Calculated properties

HISS run on near-interface V_N–H defect in the Al₂O₃/GaN(0001) stack, 1.5 Å inside GaN from interface 1, Al₂O₃/GaN on the (0001) Ga face (remark: one site in one model; the defect moves or rebonds away from this site; includes a wider rearrangement of the stack; the passivant doesn't stay bonded at the defect; its depth differs with its charge; not checked against measurements) finished: passivation reaction energy (negative if exothermic) exchanging atoms with H2 molecules (Fermi level at mid-gap of GaN) = 0.42 eV